Simulation summary

DFT-r2SCAN predicts that the (100) surface of Cd3Hg2S3Se2 (C2) (9.4 Å film) has an ionisation energy of 6.05 eV.

rVV10 gives an atomically thin sheet of Sn$_3$GeSSe$_7$ (Cm) (2 monolayers) (remark: doubtful) an ionisation energy of 5.99 eV.

MGGAC gives the (100) facet of Rb$_2$AuCuTe$_2$ (C2/m) (slab thickness = 8.0 Å) an ionisation energy of 3.77 eV.

rSCAN gives an atomically thin sheet of Ge$_2$STe (Pmc2$_1$) (4 monolayers) (remark: doubtful) an ionisation energy of 4.10 eV.

DFT-HSE06 gives the (001) facet of KGaH$_2$ (Cmcm) (slab thickness = 18.0 Å) an ionisation energy of 2.75 eV.

HISS predicts that a slab model of the (10-10) surface of MgSc$_2$SnO$_6$ (around 9 Å in thickness, indices relative to the ordered structure's axes, outermost Sc exchanged for In) has an ionisation energy of 7.05 eV.

DFT-r2SCAN gives a slab model of the (11-20) surface of HfTe (approximately 7 Å thick) an ionisation energy of 3.68 eV.

DFT-HSE06 predicts that the C$_\text{B}$ defect in a sheet of boron monoselenide (BSe) (substitution level 1/32) has an ionisation energy of 3.31 eV.

HSE06+D3 gives an atomically thin sheet of MnS$_6$F$_2$ (C2/m) (1-layer slab) (remark: not the ground state) an ionisation energy of 6.49 eV.

DFT-HSE06 gives the (100) facet of Zn$_2$Cr$_3$O$_8$ (C2/m) (slab thickness = 14.2 Å) an ionisation energy of 7.03 eV.

DFT-HSE06 predicts that the (010) facet of Pb$_5$S$_4$Te (Immm) (slab thickness = 12.1 Å) has an ionisation energy of 4.69 eV.

DFT-r2SCAN predicts that the (010) facet of Ag$_2$HgGeSeTe$_3$ (Cm) (slab thickness = 4.4 Å) has an ionisation energy of 5.68 eV.

DFT-r2SCAN predicts that the (11-20) facet of Cs$_2$PbF$_6$ (P-3m1) (slab thickness = 12.8 Å) has an ionisation energy of 8.46 eV.

TM predicts that an atomically thin sheet of LaFAt$_2$ (R3m) (3 monolayers) (remark: doubtful: the result may have an error that comes from the set-up or the analysis) has an ionisation energy of 5.73 eV.

DFT-HSE06 gives the (11-20) facet of Y$_3$ScC$_2$Se$_2$ (P3m1) (slab thickness = 5.5 Å) an ionisation energy of 3.96 eV.

DFT (LDA) predicts that the (100) surface of CsH2I (Pmmn) (10.8 Å film) has an ionisation energy of 5.40 eV.

DFT-PBEsol predicts that the (11-20) facet of GaAl$_3$AsSb$_3$ (P3m1) (slab thickness = 8.5 Å) has an ionisation energy of 5.10 eV.

DFT-PBEsol predicts that the (010) facet of HgZnS$_2$ (Pna2$_1$) (slab thickness = 11.9 Å) has an ionisation energy of 5.84 eV.

DFT (LDA) gives the (100) facet of Ca$_2$HfO$_4$ (Pbam) (slab thickness = 5.7 Å) an ionisation energy of 5.40 eV.

optPBE-vdW gives an atomically thin sheet of cadmium iodide (CdI$_2$) an ionisation energy of 6.55 eV.

HISS predicts that the (001) facet of dicalcium silicate (Ca$_2$SiO$_4$) (C2/c) (slab thickness = 11.9 Å) has an ionisation energy of 8.27 eV.

DFT-r2SCAN gives the (100) facet of BaLaS$_2$F (P4/nmm) (slab thickness = 4.2 Å) an ionisation energy of 5.48 eV.

r2SCAN+D3(BJ)-ATM gives an atomically thin sheet of SbAsO$_3$ an ionisation energy of 6.25 eV.

WC gives the (010) surface of Rb2Se5 (C2/m) (8.5 Å film) an ionisation energy of 4.28 eV.